DFT results

At the r2SCAN+rVV10 level, Ir_Co (next to 9 Co and 3 Cu) in Co3Ni3Cu4 (space group P3m1) (11.1% Ir) shows an electronic density of states near the Fermi level (within about 0.4 eV) of 0.714 states/eV per atom, a spin polarisation in the vicinity of the Fermi level of -52.05 %, a net spin magnetisation per cell of 20.73 Bohr magnetons and a largest atomic spin magnetic moment of 2.007 Bohr magnetons. At the DFT (PBEsol) level, VPt8 (space group I4/mmm) shows a cell volume per atom of 15 A^3/atom. At the r2SCAN meta-GGA level, Ga_Au (next to 9 Au and 3 Sn) in ζ′-Au5Sn (1 in 20) shows an avg. dopant–NN distance (12 neighbors) of 2.942 Å and a volumetric strain based on volume per atom of 0.057 %. At the vdW-DF3-opt2 level, O_i× in AgGa2Se4 (space group P-42m) (28-atom cell) shows an electronic density of states near the Fermi level (within about 0.4 eV) of 0.305 states/eV per atom. At the HSE06 hybrid DFT level, molybdenum (Mo) (space group Pm-3n) shows a theoretical E_gap of 0.0 eV. Experiment gives Mo (phase not stated) a band gap of 0 eV (a metal, no gap). According to PET-OMat-S (machine-learned potential), the HfZr2Ti2N5 (010) surface (space group Immm) (8.9 Å film) has a surface energy γ of 1.1 J m-2. At the r2SCAN+D3(BJ)-ATM level, the Na2SrO2 (11-20) surface (space group P-3m1) (7.5 Å film) shows an electron affinity of 1.4 eV. At the r2SCAN meta-GGA level, the ordered Sr1.5Ca0.5Zn (110) surface (space group P4mm) (5.4 Å film) shows a work function φ of 2.6 eV.